When Y-doped zinc-blende Al0.67Sc0.33N (8.33% of cations replaced) (unstressed, disorder represented by a single Al28Sc16Y4N48 quasirandom cell) is calculated with DFT-LDA (remark: not checked against measurements), the total energy relative to the wurtzite structure is 133.8 meV per formula unit. We ran r2SCAN+rVV10 on zinc blende Al0.75Sc0.25N with Zn on 8.33% of the cation sites and Si on 8.33% of the cation sites (stress-free, one quasi-random Al28Sc12Si4Zn4N48 cell) (remark: not checked against measurements) and found that its total energy relative to the wurtzite structure is 95.5 meV per formula unit. When zinc blende AlN doped with Hf on 6.25% of cation sites, charge-compensated by cation vacancies on 2.08% of cation sites (unstressed, disorder represented by a single Al44Hf3N48 quasirandom cell) is calculated with DFT-LDA (remark: not checked against measurements), the total energy relative to the wurtzite structure is 59.4 meV per formula unit. When Mg-Hf codoped zincblende GaN with 4.17% and 4.17% of the cations replaced, respectively (unstressed, disorder represented by a single Ga44Mg2Hf2N48 quasirandom cell) is calculated with r2SCAN+rVV10 (remark: not checked against measurements), the total energy relative to the wurtzite structure is 27.9 meV per formula unit.